Relaxed structures from a DFT study of the reaction Si-CH3 + HBr → Si-Br + CH4 of one molecule with one Si-CH3 bond in organosilicate glass (SiCOH) with one methyl group to three Si (modelled as Si30C10O55H30)

They can include metastable forms, forms that only their symmetry keeps from distorting, and reference structures, such as a clean host or a free molecule. Many lattices were held, and may come from another functional. Learned potentials proposed many of the starting structures, and made any amorphous part.

A cell of the film with the gas or its products, at a minimum along the reaction's path (1 Br, 10 C, 31 H, 55 O and 30 Si atoms), relaxed in r2SCAN+rVV10:
127
Lattice="11.9512 -0.0943 0.067 -0.0942 12.1278 0.0674 0.0664 0.0679 11.9111" pbc="T T T"
Si 2.744 2.258 0.198
O 2.561 5.72 0.199
Si 9.506 11.694 0.212
O 2.937 10.52 0.399
C 7.803 11.077 0.501
O 8.948 3.498 0.616
O 3.472 0.933 0.783
Si 8.475 5.05 0.785
H 7.813 10.035 0.838
O 9.793 6.005 0.93
O 0.371 6.909 1.192
H 7.286 11.679 1.254
O 1.876 2.882 1.395
O 11.695 4.308 1.493
Si 2.667 11.713 1.458
O 1.066 12.005 1.505
O 10.412 11.561 1.57
Si 11.157 5.803 1.76
O 11.501 1.802 2.107
H 6.439 4.688 2.08
Si 11.729 0.207 2.212
Si 0.499 3.192 2.151
C 7.38 5.224 2.246
H 7.14 6.277 2.424
H 4.327 2.317 2.976
H 9.638 8.548 3.085
H 4.325 10.922 3.103
C 3.262 11.178 3.109
H 7.847 4.824 3.154
H 5.285 0.859 3.272
O 10.848 6.015 3.324
H 6.049 2.449 3.355
H 11.385 8.566 3.357
H 2.705 10.273 3.38
H 8.445 10.848 3.434
H 10.459 10.049 3.539
C 5.132 1.892 3.584
H 5.129 6.116 3.606
O 0.852 3.563 3.676
C 10.432 8.975 3.708
H 3.08 11.921 3.891
O 11.716 11.971 3.852
H 8.015 0.307 3.953
H 6.91 11.011 4.3
C 7.947 11.365 4.256
C 5.019 6.438 4.645
H 4.373 7.324 4.637
O 2.719 4.976 4.832
Si 10.67 5.661 4.888
Si 1.282 4.296 5.048
H 5.998 6.713 5.037
O 10.842 1.945 5.099
O 9.777 4.314 5.051
Si 11.462 0.457 5.239
Si 4.806 2.095 5.38
O 0.184 5.423 5.438
Si 10.183 8.571 5.482
Si 4.149 5.138 5.599
O 9.982 6.939 5.611
O 4.873 3.687 5.703
O 8.359 2.187 5.845
O 3.362 1.492 5.865
Si 9.802 2.916 5.875
Si 8.752 11.063 5.893
O 0.877 0.618 6.036
O 10.275 11.639 6.002
O 8.924 9.437 6.122
O 1.385 3.21 6.243
O 5.921 1.298 6.252
O 11.526 8.946 6.32
H 4.547 9.17 6.327
Si 1.932 1.723 6.58
Si 7.419 1.319 6.852
Br 7.643 5.422 6.863
H 4.315 10.796 6.992
O 7.875 11.904 7.006
O 3.882 5.57 7.139
C 4.507 9.749 7.255
O 10.293 3.09 7.402
O 1.73 9.301 7.694
H 5.492 9.694 7.73
H 6.764 4.787 7.807
Si 0.122 9.146 7.758
O 1.434 5.906 8.102
O 2.052 1.58 8.189
O 7.428 2.061 8.283
Si 3.019 6.017 8.406
Si 3.199 9.119 8.373
H 5.881 7.152 8.557
O 11.403 10.307 8.592
O 11.651 7.737 8.668
H 5.041 0.779 8.845
O 10.874 5.246 8.8
O 3.39 7.547 8.764
Si 10.716 3.639 8.855
Si 0.151 6.343 8.999
H 7.557 7.361 9.079
H 4.128 2.231 9.241
O 0.202 3.134 9.226
C 6.543 7.146 9.423
C 4.973 1.614 9.549
Si 1.068 1.8 9.465
O 6.364 4.199 9.527
O 0.063 0.556 9.603
Si 6.546 2.552 9.57
O 3.36 5.061 9.665
O 3.238 9.918 9.793
O 9.624 3.242 9.96
Si 11.597 11.036 10.016
H 6.222 7.951 10.096
Si 6.494 5.599 10.409
H 4.763 1.194 10.535
O 0.564 6.319 10.564
O 1.922 1.943 10.818
O 0.851 10.445 10.771
O 7.413 2.226 10.909
O 10.259 10.923 10.909
Si 2.292 9.811 11.1
Si 3.753 5.013 11.238
Si 8.961 2.559 11.265
O 7.825 5.557 11.316
O 5.212 5.665 11.432
O 2.095 8.274 11.527
H 7.289 11.196 11.486
O 9.718 1.201 11.644
O 3.877 3.467 11.703
Si 1.429 6.848 11.822

A cell of the film with the gas or its products, at a minimum along the reaction's path (1 Br, 10 C, 31 H, 55 O and 30 Si atoms), relaxed in r2SCAN+rVV10:
127
Lattice="11.9512 -0.0943 0.067 -0.0942 12.1278 0.0674 0.0664 0.0679 11.9111" pbc="T T T"
O 3.05 10.575 0.169
O 8.867 3.452 0.419
H 6.235 7.888 0.44
C 7.939 10.957 0.389
Si 8.457 5.027 0.488
O 3.552 0.98 0.635
O 9.811 5.937 0.629
H 5.115 9.228 0.779
H 7.98 9.931 0.766
O 1.913 2.931 1.145
O 0.408 6.759 1.065
H 7.388 11.569 1.109
C 5.542 8.306 1.172
O 11.625 4.185 1.277
Si 2.84 11.711 1.3
H 4.744 7.584 1.358
O 10.603 11.411 1.376
Si 11.122 5.692 1.542
O 1.244 11.923 1.501
H 6.38 4.806 1.746
O 11.6 1.691 1.889
Si 0.526 3.126 1.919
C 7.351 5.282 1.926
Si 11.849 0.111 2.075
H 7.178 6.344 2.118
H 6.071 8.516 2.106
H 7.789 4.838 2.827
H 9.78 8.504 2.845
H 4.695 11.005 2.76
H 4.369 2.442 2.855
C 3.613 11.128 2.858
H 5.385 1.009 3.064
O 10.703 5.862 3.092
H 3.192 10.14 3.081
H 8.692 10.881 3.143
H 11.514 8.407 3.183
H 6.074 2.617 3.294
H 10.679 9.945 3.337
O 0.88 3.492 3.443
C 5.177 2.005 3.453
C 10.576 8.876 3.499
H 5.472 5.889 3.583
H 8.151 0.294 3.677
H 3.4 11.781 3.709
O 11.716 11.943 3.728
H 7.081 10.949 3.87
C 8.102 11.343 3.937
H 4.81 7.227 4.517
O 2.751 4.949 4.553
C 5.263 6.234 4.597
Si 10.614 5.584 4.686
Si 1.308 4.264 4.791
O 10.819 1.935 4.954
O 9.669 4.297 4.996
Si 11.448 0.445 5.102
H 6.213 6.326 5.133
Si 4.79 2.059 5.249
O 0.167 5.357 5.15
Si 10.233 8.503 5.263
Si 4.123 5.081 5.441
O 9.989 6.886 5.413
O 3.343 1.399 5.644
Si 8.778 10.993 5.62
O 8.339 2.13 5.747
O 4.785 3.619 5.697
Si 9.775 2.874 5.766
O 8.947 9.372 5.825
O 0.846 0.622 5.919
O 10.267 11.619 5.862
O 1.437 3.208 6.01
O 5.895 1.237 6.105
H 4.571 8.851 6.236
O 11.534 8.9 6.154
Si 1.944 1.715 6.388
Si 7.402 1.173 6.675
O 7.807 11.749 6.699
H 4.306 10.522 6.765
O 3.707 5.63 6.897
C 4.508 9.502 7.113
O 10.293 3.07 7.281
Si 0.112 9.087 7.599
O 1.726 9.134 7.556
H 5.483 9.498 7.608
O 1.294 5.892 7.921
O 2.101 1.632 7.998
O 7.476 1.749 8.17
Si 2.883 5.935 8.22
Si 3.187 8.955 8.256
Br 6.85 6.753 8.367
O 11.489 10.308 8.405
O 11.525 7.72 8.515
Si 10.716 3.591 8.748
O 10.787 5.207 8.762
O 3.304 7.403 8.75
H 5.163 0.347 8.877
Si 0.054 6.341 8.871
H 4.2 1.814 9.036
O 0.24 3.154 9.083
Si 1.124 1.822 9.282
O 0.106 0.583 9.392
Si 6.587 2.23 9.447
O 6.386 3.856 9.367
O 3.212 4.859 9.388
C 5.036 1.261 9.468
O 3.243 9.82 9.631
O 9.643 3.089 9.827
Si 11.66 11.06 9.818
Si 6.554 5.327 10.009
O 0.56 6.372 10.408
H 4.777 0.954 10.483
O 2.006 1.92 10.624
O 0.913 10.524 10.614
O 10.313 10.929 10.692
O 7.48 1.949 10.78
Si 3.762 4.99 10.908
O 5.223 5.691 10.874
O 7.822 5.484 10.984
Si 2.32 9.824 10.955
Si 8.986 2.426 11.144
H 7.437 11.013 11.364
O 3.956 3.489 11.497
O 2.024 8.336 11.499
O 9.816 1.15 11.628
Si 1.448 6.85 11.668
O 2.718 5.838 11.818
Si 2.887 2.345 11.908
Si 9.687 11.682 11.991

A cell of the film after the reaction, with the volatile product taken out (1 Br, 9 C, 27 H, 55 O and 30 Si atoms), relaxed in r2SCAN+rVV10:
122
Lattice="11.9512 -0.0943 0.067 -0.0942 12.1278 0.0674 0.0664 0.0679 11.9111" pbc="T T T"
O 3.052 10.533 0.22
O 8.813 3.479 0.426
Si 8.443 5.066 0.423
C 7.933 10.923 0.401
O 3.55 0.964 0.63
O 9.816 5.939 0.602
H 7.989 9.887 0.749
O 1.911 2.923 1.136
O 0.416 6.73 1.075
H 7.378 11.508 1.139
O 11.61 4.164 1.262
Si 2.835 11.703 1.315
O 10.594 11.403 1.398
Si 11.114 5.674 1.531
O 1.237 11.919 1.494
H 6.335 4.876 1.634
C 7.264 5.44 1.775
H 7.014 6.505 1.794
O 11.598 1.682 1.897
Si 0.524 3.118 1.91
Si 11.848 0.104 2.085
H 7.689 5.168 2.747
H 9.851 8.501 2.843
H 4.655 10.993 2.823
H 4.362 2.501 2.88
C 3.578 11.166 2.904
H 5.373 1.059 3.046
O 10.679 5.837 3.079
H 8.745 10.872 3.14
H 11.575 8.38 3.221
H 3.108 10.214 3.175
H 6.072 2.658 3.305
O 0.883 3.493 3.43
H 10.756 9.929 3.36
C 5.173 2.048 3.46
C 10.636 8.861 3.516
H 5.49 5.857 3.595
H 8.211 0.292 3.66
H 3.389 11.869 3.719
O 11.73 11.937 3.738
H 7.123 10.958 3.841
C 8.147 11.341 3.923
H 4.835 7.208 4.52
O 2.771 4.921 4.552
C 5.281 6.212 4.606
Si 10.619 5.571 4.678
Si 1.316 4.257 4.781
O 10.833 1.923 4.974
O 9.685 4.283 5.01
Si 11.462 0.433 5.115
O 0.181 5.361 5.128
H 6.229 6.3 5.145
Si 4.799 2.066 5.261
Si 10.251 8.487 5.271
O 9.995 6.872 5.408
Si 4.13 5.073 5.455
O 3.351 1.405 5.646
Si 8.797 10.981 5.613
O 8.349 2.114 5.746
O 4.796 3.617 5.742
Si 9.783 2.86 5.78
O 8.958 9.36 5.812
O 0.862 0.609 5.927
O 10.285 11.603 5.875
O 1.428 3.2 6.002
O 5.904 1.225 6.097
O 11.532 8.875 6.192
H 4.564 8.845 6.263
Si 1.95 1.715 6.389
Si 7.41 1.155 6.67
O 7.813 11.73 6.685
H 4.288 10.518 6.779
O 3.691 5.647 6.893
C 4.499 9.503 7.134
O 10.283 3.052 7.302
Si 0.108 9.074 7.636
O 1.721 9.135 7.589
H 5.476 9.51 7.626
O 1.29 5.881 7.934
O 2.107 1.639 7.998
O 7.484 1.719 8.169
Si 2.879 5.932 8.228
Br 6.806 6.728 8.296
Si 3.183 8.954 8.283
O 11.482 10.295 8.44
O 11.531 7.708 8.559
Si 10.712 3.578 8.765
O 10.778 5.195 8.771
O 3.296 7.398 8.769
H 5.161 0.327 8.869
Si 0.052 6.319 8.892
H 4.197 1.794 9.018
O 0.244 3.154 9.088
Si 1.129 1.822 9.282
O 6.379 3.839 9.327
O 0.11 0.585 9.389
Si 6.583 2.215 9.432
O 3.227 4.853 9.386
C 5.033 1.244 9.453
O 3.246 9.816 9.661
Si 11.664 11.067 9.84
O 9.655 3.07 9.857
Si 6.56 5.315 9.955
O 0.563 6.323 10.427
H 4.774 0.943 10.47
O 2.016 1.915 10.619
O 0.923 10.545 10.64
O 10.315 10.955 10.714
O 7.462 1.954 10.777
Si 3.782 4.982 10.905
O 7.867 5.479 10.879
O 5.252 5.671 10.862
Si 2.317 9.817 10.981
Si 8.961 2.431 11.168
H 7.432 11.001 11.376
O 3.966 3.481 11.5
O 1.994 8.324 11.492
O 9.77 1.155 11.691
Si 1.454 6.827 11.675
O 2.743 5.839 11.815
Si 2.894 2.336 11.906
Si 9.673 11.681 12.018

A cell of the film after the reaction, with the volatile product taken out (1 Br, 9 C, 27 H, 55 O and 30 Si atoms), relaxed in r2SCAN+rVV10:
122
Lattice="11.9512 -0.0943 0.067 -0.0942 12.1278 0.0674 0.0664 0.0679 11.9111" pbc="T T T"
O 3.052 10.531 0.216
O 8.834 3.465 0.428
C 7.93 10.972 0.393
Si 8.446 5.048 0.451
O 3.546 0.961 0.633
O 9.811 5.934 0.617
H 7.965 9.936 0.745
O 1.912 2.922 1.144
O 0.409 6.74 1.072
H 7.387 11.571 1.129
O 11.615 4.171 1.281
Si 2.833 11.698 1.315
O 10.59 11.412 1.402
Si 11.114 5.68 1.54
O 1.235 11.914 1.495
H 6.36 4.81 1.693
C 7.288 5.376 1.833
O 11.602 1.685 1.905
Si 0.528 3.12 1.922
H 7.03 6.438 1.892
Si 11.849 0.105 2.088
H 7.73 5.077 2.79
H 9.832 8.506 2.849
H 4.665 11.001 2.81
H 4.363 2.468 2.87
C 3.585 11.153 2.897
H 5.38 1.034 3.061
O 10.684 5.851 3.089
H 8.731 10.885 3.145
H 11.559 8.393 3.215
H 3.134 10.188 3.156
H 6.071 2.64 3.299
O 0.892 3.492 3.442
H 10.734 9.938 3.36
C 5.175 2.028 3.459
C 10.62 8.869 3.517
H 5.498 5.877 3.602
H 8.176 0.292 3.676
H 3.385 11.842 3.722
O 11.735 11.938 3.741
H 7.112 10.943 3.857
C 8.131 11.342 3.934
H 4.833 7.222 4.529
O 2.769 4.937 4.556
C 5.282 6.227 4.613
Si 10.619 5.579 4.686
Si 1.319 4.266 4.789
O 10.83 1.931 4.96
O 9.682 4.292 5.011
Si 11.46 0.442 5.113
O 0.18 5.366 5.136
H 6.227 6.316 5.157
Si 4.798 2.066 5.259
Si 10.248 8.495 5.275
O 9.994 6.88 5.416
Si 4.133 5.08 5.454
Si 8.793 10.989 5.62
O 3.349 1.409 5.651
O 8.348 2.12 5.746
O 4.799 3.622 5.724
Si 9.783 2.865 5.774
O 8.958 9.368 5.822
O 0.856 0.623 5.931
O 10.28 11.615 5.873
O 1.436 3.213 6.013
O 5.902 1.231 6.103
O 11.537 8.885 6.184
H 4.564 8.852 6.255
Si 1.949 1.723 6.395
Si 7.409 1.164 6.674
O 7.812 11.739 6.694
H 4.305 10.523 6.788
O 3.701 5.641 6.899
C 4.507 9.502 7.133
O 10.292 3.05 7.294
Si 0.113 9.079 7.628
O 1.726 9.138 7.585
H 5.485 9.495 7.623
O 1.295 5.883 7.932
O 2.107 1.644 8.004
O 7.482 1.735 8.171
Si 2.884 5.932 8.229
Br 6.814 6.715 8.321
Si 3.189 8.954 8.28
O 11.484 10.297 8.434
O 11.535 7.712 8.549
Si 10.712 3.583 8.757
O 10.781 5.199 8.757
O 3.3 7.399 8.766
H 5.183 0.309 8.883
Si 0.054 6.324 8.884
H 4.205 1.767 9.03
O 0.239 3.154 9.095
Si 1.126 1.823 9.286
O 0.109 0.582 9.388
Si 6.587 2.209 9.447
O 6.369 3.831 9.363
O 3.225 4.853 9.389
C 5.045 1.225 9.468
O 3.251 9.816 9.657
O 9.645 3.087 9.844
Si 11.666 11.064 9.838
Si 6.552 5.309 9.984
O 0.556 6.329 10.423
H 4.784 0.921 10.483
O 2.008 1.912 10.627
O 0.927 10.54 10.634
O 10.322 10.944 10.717
O 7.479 1.939 10.782
Si 3.772 4.978 10.911
O 7.849 5.473 10.92
O 5.238 5.674 10.879
Si 2.321 9.813 10.976
Si 8.977 2.43 11.159
H 7.43 11.059 11.368
O 3.96 3.476 11.5
O 2.001 8.32 11.487
O 9.812 1.162 11.659
Si 1.447 6.828 11.673
O 2.727 5.828 11.819
Si 2.889 2.332 11.911
Si 9.684 11.693 12.011

A cell of the film after the gas was taken out (10 C, 30 H, 55 O and 30 Si atoms), relaxed in r2SCAN+rVV10:
125
Lattice="11.9512 -0.0943 0.067 -0.0942 12.1278 0.0674 0.0664 0.0679 11.9111" pbc="T T T"
O 2.615 5.841 0.135
Si 2.772 2.35 0.203
Si 9.545 11.717 0.292
O 2.995 10.609 0.419
O 8.795 3.571 0.619
Si 8.39 5.153 0.643
C 7.858 11.057 0.576
O 3.488 1.037 0.828
O 9.757 6.037 0.84
H 7.89 10.017 0.916
O 0.359 6.832 1.274
H 7.318 11.649 1.32
O 1.856 2.994 1.351
O 11.57 4.267 1.484
Si 2.756 11.783 1.508
O 10.504 11.515 1.606
Si 11.065 5.773 1.749
O 1.153 12.007 1.653
H 6.31 4.873 1.879
C 7.226 5.456 2.029
O 11.534 1.783 2.112
Si 0.473 3.21 2.126
H 6.948 6.512 2.09
Si 11.779 0.2 2.276
H 7.669 5.16 2.986
H 4.546 11.07 3.046
H 4.313 2.485 3.051
H 9.747 8.597 3.071
C 3.468 11.24 3.109
H 5.336 1.058 3.261
O 10.654 5.94 3.304
H 11.478 8.469 3.407
H 2.998 10.283 3.365
H 8.644 10.941 3.356
H 6.019 2.671 3.477
C 5.126 2.056 3.647
O 0.843 3.585 3.645
H 10.67 10.021 3.569
C 10.55 8.953 3.726
H 5.454 5.971 3.821
H 8.109 0.356 3.887
H 3.263 11.938 3.925
O 11.691 12.02 3.927
H 7.035 11.015 4.089
C 8.058 11.405 4.151
O 2.71 5.035 4.783
C 5.231 6.309 4.835
H 4.775 7.301 4.759
Si 10.57 5.659 4.896
Si 1.266 4.343 5.002
O 10.786 2.009 5.157
O 9.627 4.371 5.206
Si 11.414 0.518 5.302
Si 4.753 2.119 5.445
O 0.122 5.433 5.362
H 6.177 6.404 5.378
Si 10.198 8.575 5.487
O 9.945 6.958 5.632
Si 4.088 5.145 5.66
Si 8.742 11.065 5.831
O 3.305 1.471 5.854
O 8.302 2.195 5.936
O 4.757 3.682 5.883
Si 9.735 2.942 5.967
O 8.911 9.445 6.048
O 0.81 0.691 6.12
O 10.233 11.689 6.057
O 1.394 3.277 6.213
O 5.861 1.297 6.297
H 4.42 9.023 6.387
O 11.493 8.963 6.39
Si 1.904 1.786 6.594
Si 7.365 1.248 6.878
O 7.778 11.825 6.914
O 3.697 5.671 7.133
H 4.299 10.657 7.056
C 4.45 9.602 7.314
O 10.242 3.134 7.486
H 5.449 9.499 7.747
Si 0.065 9.163 7.837
O 1.679 9.221 7.799
O 1.27 5.981 8.131
H 5.859 6.715 8.112
O 2.053 1.701 8.202
H 7.621 6.547 8.26
O 7.433 1.842 8.364
Si 2.857 6.007 8.443
Si 3.148 9.043 8.476
O 11.428 10.382 8.636
C 6.695 6.737 8.815
O 11.492 7.795 8.759
Si 10.672 3.666 8.947
O 10.749 5.284 8.938
O 3.298 7.483 8.938
H 5.039 0.556 8.989
Si 0.022 6.406 9.084
H 6.765 7.742 9.241
H 4.129 2.037 9.276
O 0.198 3.235 9.275
Si 1.078 1.901 9.486
O 6.366 3.998 9.504
O 0.057 0.666 9.604
C 4.965 1.437 9.636
Si 6.535 2.379 9.619
O 3.174 4.945 9.621
O 3.218 9.891 9.861
O 9.606 3.18 10.037
Si 11.614 11.146 10.043
Si 6.514 5.491 10.148
H 4.739 1.079 10.643
O 0.519 6.398 10.623
O 1.959 2.01 10.824
O 0.881 10.611 10.821
O 10.271 11.025 10.924
O 7.408 2.082 10.964
Si 3.742 5.068 11.14
O 7.812 5.604 11.119
O 5.198 5.762 11.103
Si 2.275 9.889 11.173
Si 8.914 2.539 11.348
H 7.354 11.159 11.554
O 3.915 3.561 11.724
O 1.957 8.394 11.676
O 9.727 1.251 11.842
Si 1.403 6.904 11.88

A cell of the film with the gas or its products, at a minimum along the reaction's path (1 Br, 10 C, 31 H, 55 O and 30 Si atoms), relaxed in r2SCAN+rVV10:
127
Lattice="11.9512 -0.0943 0.067 -0.0942 12.1278 0.0674 0.0664 0.0679 11.9111" pbc="T T T"
O 2.706 5.932 0.119
Si 2.833 2.446 0.193
Si 9.563 11.746 0.25
O 3.078 10.705 0.384
O 8.955 3.648 0.486
C 7.889 11.056 0.527
Si 8.5 5.237 0.565
O 3.532 1.129 0.823
O 9.849 6.123 0.824
H 7.945 10.009 0.84
O 1.936 3.128 1.334
O 0.448 6.914 1.27
H 7.337 11.623 1.28
O 11.624 4.351 1.516
Si 2.81 11.862 1.483
O 10.536 11.59 1.557
O 1.2 12.047 1.595
H 8.719 2.792 1.846
H 6.431 4.824 1.779
Si 11.15 5.869 1.757
O 11.616 1.847 1.994
C 7.32 5.44 1.951
H 6.998 6.483 2.039
Si 0.542 3.272 2.103
Si 11.827 0.264 2.21
Br 8.272 1.886 2.906
H 7.771 5.135 2.902
H 4.61 11.232 3.048
C 3.519 11.316 3.084
H 5.102 1.363 3.165
H 9.658 8.62 3.165
H 3.854 2.612 3.29
O 10.738 6.052 3.31
H 3.116 10.319 3.296
H 11.41 8.644 3.406
H 8.287 10.885 3.413
H 5.568 3.026 3.465
O 0.905 3.565 3.641
H 10.48 10.12 3.618
C 4.812 2.268 3.698
O 11.86 -0.014 3.796
H 5.588 5.594 3.845
C 10.461 9.044 3.778
H 3.242 11.967 3.917
H 7.049 11.867 4.214
C 7.679 10.98 4.316
H 7.011 10.11 4.367
H 5.05 7.066 4.655
O 2.763 4.99 4.835
C 5.393 6.04 4.822
Si 10.639 5.695 4.891
Si 1.312 4.3 5.015
O 10.827 2.059 5.144
O 9.654 4.423 5.138
Si 11.393 0.543 5.236
O 0.172 5.399 5.363
H 6.338 6.077 5.376
Si 4.685 2.095 5.523
Si 10.249 8.614 5.554
Si 4.129 5.082 5.732
O 10.056 6.986 5.675
O 10.138 11.704 5.833
Si 9.775 3.005 5.927
Si 8.67 10.997 5.876
O 3.3 1.328 5.954
O 8.357 2.245 6.003
O 0.74 0.649 6.142
O 5.919 1.276 6.188
O 1.43 3.211 6.203
O 4.645 3.597 6.154
O 8.987 9.424 6.241
H 4.553 8.987 6.418
O 11.591 9.029 6.374
Si 1.874 1.707 6.62
Si 7.387 1.278 6.872
H 4.366 10.666 6.95
O 7.824 11.862 6.978
O 3.767 5.83 7.115
C 4.543 9.641 7.295
O 10.348 3.274 7.412
Si 0.154 9.255 7.822
O 1.766 9.321 7.779
H 5.534 9.604 7.758
O 1.338 6.049 8.13
H 5.925 6.848 8.087
O 2.016 1.658 8.229
H 7.688 6.723 8.257
O 7.379 1.886 8.351
Si 2.925 6.104 8.439
Si 3.229 9.128 8.464
O 11.508 10.483 8.606
C 6.749 6.875 8.803
O 11.588 7.89 8.758
H 4.94 0.78 8.887
Si 10.738 3.759 8.891
O 10.817 5.377 8.954
O 3.345 7.576 8.961
Si 0.097 6.494 9.086
H 4.089 2.253 9.337
O 0.24 3.305 9.27
H 6.787 7.873 9.251
O 6.416 4.12 9.431
Si 1.082 1.953 9.518
C 4.919 1.603 9.61
Si 6.515 2.498 9.584
O 3.267 5.035 9.604
O 11.987 0.652 9.763
O 3.297 9.989 9.84
O 9.621 3.218 9.906
Si 11.656 11.199 10.046
Si 6.585 5.597 10.105
H 4.725 1.164 10.592
O 0.598 6.486 10.623
O 1.992 2.105 10.832
O 0.947 10.673 10.793
O 7.405 2.221 10.929
O 10.311 11.014 10.914
O 7.915 5.68 11.047
Si 3.828 5.154 11.126
O 5.292 5.841 11.098
Si 8.953 2.58 11.218
Si 2.352 9.975 11.151
H 7.39 11.165 11.501
O 9.717 1.272 11.721
O 3.989 3.642 11.699
O 2.044 8.482 11.671
Si 1.491 6.993 11.873

A cell of the film with the gas or its products, at a minimum along the reaction's path (1 Br, 10 C, 31 H, 55 O and 30 Si atoms), relaxed in r2SCAN+rVV10:
127
Lattice="11.9512 -0.0943 0.067 -0.0942 12.1278 0.0674 0.0664 0.0679 11.9111" pbc="T T T"
Si 2.861 2.215 0.232
O 2.676 5.707 0.243
Si 9.676 11.576 0.293
O 3.091 10.521 0.373
C 7.982 10.93 0.544
O 8.965 3.405 0.643
Si 8.52 4.956 0.703
H 6.269 7.818 0.727
O 3.576 0.915 0.885
O 9.817 5.91 0.907
H 8.007 9.895 0.899
H 5.32 9.311 0.958
O 1.912 2.861 1.349
O 0.409 6.747 1.293
H 7.425 11.529 1.272
C 5.595 8.352 1.398
O 11.657 4.166 1.508
H 4.697 7.747 1.544
Si 2.819 11.647 1.504
O 10.58 11.398 1.647
O 1.215 11.896 1.613
Si 11.15 5.665 1.8
O 11.609 1.673 2.157
Si 0.552 3.1 2.15
Si 11.865 0.088 2.295
H 6.092 8.511 2.358
Br 7.216 5.164 2.463
H 4.568 1.995 2.948
H 9.811 8.468 3.101
H 4.518 10.775 3.066
C 3.455 11.029 3.109
H 2.906 10.106 3.332
H 5.556 0.602 3.414
H 6.246 2.23 3.428
O 10.757 5.835 3.35
H 11.549 8.364 3.424
H 8.735 10.828 3.397
C 5.341 1.647 3.638
H 10.723 9.905 3.585
O 0.942 3.502 3.657
C 10.616 8.836 3.747
H 8.18 0.235 3.926
H 3.283 11.725 3.934
O 11.816 11.899 3.946
H 5.231 6.457 3.996
H 7.133 10.878 4.144
C 8.149 11.287 4.196
O 2.793 4.973 4.802
Si 10.657 5.551 4.941
Si 1.361 4.257 5.018
C 5.237 6.384 5.086
O 10.895 1.893 5.166
Si 11.533 0.406 5.317
O 9.733 4.255 5.252
Si 4.901 1.963 5.389
O 0.214 5.335 5.401
H 6.274 6.275 5.419
H 4.854 7.33 5.481
Si 10.288 8.461 5.513
O 4.945 3.573 5.588
Si 4.186 5.001 5.665
O 10.024 6.848 5.67
O 3.429 1.404 5.846
Si 8.85 10.963 5.873
O 8.417 2.08 5.981
Si 9.852 2.821 5.992
O 0.936 0.588 6.127
O 9.023 9.345 6.099
O 10.348 11.584 6.078
O 1.494 3.176 6.215
H 4.316 9.322 6.238
O 5.961 1.229 6.378
O 11.611 8.829 6.388
Si 2.026 1.694 6.591
Si 7.474 1.151 6.929
O 7.889 11.727 6.96
O 3.778 5.176 7.222
C 4.506 9.631 7.27
H 4.429 10.725 7.298
O 10.383 2.998 7.507
H 5.534 9.359 7.529
Si 0.165 9.032 7.84
O 1.778 9.09 7.836
O 1.383 5.872 8.144
H 6.04 6.506 8.146
O 2.181 1.604 8.202
O 7.546 1.747 8.417
Si 2.972 5.812 8.439
H 7.79 6.394 8.421
Si 3.283 8.899 8.424
O 11.506 10.254 8.616
O 3.523 7.31 8.711
O 11.586 7.667 8.765
C 6.823 6.567 8.906
Si 10.797 3.537 8.967
O 10.873 5.155 8.966
Si 0.138 6.289 9.102
H 5.283 0.286 9.166
H 4.271 1.728 9.25
O 0.315 3.099 9.32
H 6.828 7.584 9.312
Si 1.207 1.767 9.492
O 0.194 0.522 9.587
O 6.418 3.843 9.619
C 5.115 1.218 9.717
Si 6.642 2.227 9.689
O 3.204 4.869 9.727
O 3.393 9.634 9.872
O 9.709 3.07 10.046
Si 11.745 11.003 10.023
Si 6.567 5.342 10.244
O 0.633 6.299 10.644
H 4.849 0.942 10.739
O 1.037 10.435 10.732
O 2.092 1.851 10.83
O 7.544 1.934 11.017
O 10.439 10.871 10.956
Si 3.801 4.953 11.229
O 5.247 5.661 11.165
Si 2.415 9.728 11.153
O 7.837 5.445 11.265
Si 9.058 2.386 11.353
H 7.494 11.016 11.512
O 2.081 8.261 11.728
O 9.896 1.106 11.809
O 3.998 3.436 11.772
Si 1.487 6.787 11.927
